Calculated properties

rhombohedral B₆C (No. 166), substitutional Zn impurity at the B site (next to 1 C), 1-in-48 replacement | GGA-PBEsol (remark: doubtful: the cell isn't fully relaxed) | D(E) averaged from about 0.4 eV below to about 0.4 eV above EF: 0.141 states/eV per atom
RuCoCu (P-3m1), (10-10) surface, 4.5 Å film | PBEsol+DMFT | max. long-lived d moment (PM state): 0.907 Bohr magnetons | largest instantaneous d-shell moment m_inst: 1.685 Bohr magnetons | mass enhancement m*/m: 2.033
orthorhombic ordered Sc0.5Al0.5N (Pmc2_1, orthorhombic) | DFT-LDA | calculated maximum gap around the Fermi energy: 1.435 eV | calculated E_gap (HOMO-LUMO): 1.435 eV
rhombohedral Nb-Cu-Al compound Nb2CuAl3 (R-3m, rhombohedral), Si_{Al}, 1 in 12 | DFT-LDA (remark: doubtful: it includes the strain energy of another functional's geometry) | substitutional energy: -0.15 eV
Sc2SbBi (P63/mmc) | HSE03 | C33: 112.5 GPa | C44: 55.82 GPa | Voigt-Reuss-Hill Poisson ratio ν_VRH: 0.255
orthorhombic ordered Cd0.75Zn0.25Se (Amm2, orthorhombic) | r²SCAN | a: 4.241 Å | b lattice parameter: 8.516 Å | unit cell dimension c: 12.06 Å
cubic radium telluride (Fm-3m, cubic) | r²SCAN | cell volume per atom: 47.9 Å³/atom
orthorhombic strontium copper oxide SrCuO2 (Cmcm, orthorhombic), Al_{Cu}, 1 in 8 | GGA-PBEsol | D(E) averaged from about 0.4 eV below to about 0.4 eV above EF: 0.222 states/eV per atom
monoclinic Sr-Zn-Sn compound SrZnSn2(010) surface (P2_1/m, monoclinic), 11.3 Å film | HSE | work function φ: 3.92 eV
LiH2N (C2/c), sheet, 3 layers | rVV10 | EA: 1.94 eV
monoclinic Fe-Ir-Ga compound FeIr6Ga5 (C2/m, monoclinic), Ni_{Ir} (next to 1 Fe and 7 Ga), 1 in 12 | PBEsol+DMFT | max. long-lived d moment (PM state): 2.785 Bohr magnetons | largest instantaneous d-shell moment m_inst: 2.930 Bohr magnetons
ZrAu2Ga, (110) film, about 9 Å thick, with Cu for the outermost Au | GGA-PBEsol | mean NN distance: 2.695 Å | distance between the outermost atomic planes: 7.063 Å | separation between a replacement atom and the closest atom in the rest of the thin film: 2.596 Å
Pt9AlSn2 (P4/mmm), neutral Al-on-Sn antisite, 24-atom cell | r²SCAN | mean outward displacement of first-shell atoms from the defect site: -0.043 Å | largest host-atom relaxation distance: 0.072 Å
ZnS (P3m1), C substituting for S (site 8 of 8), 1 in 24 | MACE-MPA-0 (machine-learned potential) | substitutional energy: 5.49 eV
LaAuGa2 (R-3m), neutral La-on-Au antisite, 32-atom cell | r2SCAN+SOC | D(E) averaged from about 0.4 eV below to about 0.4 eV above EF: 0.431 states/eV per atom
niobium oxydibromide, 2D sheet | DFT-LDA | IP: 5.62 eV
tetragonal Ge1 Mn2 Se4(101) surface (I-42m, tetragonal), 10.1 Å film | r²SCAN (remark: not the ground state) | magnetic moment per atom: 1.43 Bohr magnetons per atom
CsCOF3 (P21/c), neutral F vacancy (4-fold site), 24-atom cell | r²SCAN | net spin magnetic moment per cell: 1 Bohr magnetons | maximum local spin moment: 0.216 Bohr magnetons
Sr2Cu4GeAs3 (C222) | r2SCAN+SOC | D(E) averaged from about 0.4 eV below to about 0.4 eV above EF: 0.304 states/eV per atom
δ′-niobium mononitride, Cd_{Nb}, 1 in 18 | GGA-PBEsol | substitutional energy: 4.71 eV
CoAgCu3 (I4mm), neutral Ag-on-Co antisite, 25-atom cell | GGA-PBEsol | D(E) averaged from about 0.4 eV below to about 0.4 eV above EF: 0.586 states/eV per atom | spin polarisation near the Fermi level: -50.95 % | net spin magnetic moment per cell: 6.263 Bohr magnetons | maximum local spin moment: 1.565 Bohr magnetons
Sc7Te (Cmcm), P substituting for Te, 1 in 4 | GGA-PBEsol (remark: doubtful: it relaxed to a cell whose proportions differ from the given one's by over 8%) | D(E) averaged from about 0.4 eV below to about 0.4 eV above EF: 1.336 states/eV per atom
monoclinic As4 Hf1 Pd4 Ti1 Zr1 (Pm, monoclinic), Sc_{Zr}, 1 in 4 | SG4 | calculated E_gap (HOMO-LUMO): 0.000 eV
ZnVO3 (Pnma), (001) surface, 7.5 Å film | r²SCAN | E_surf: 1.12 J m⁻²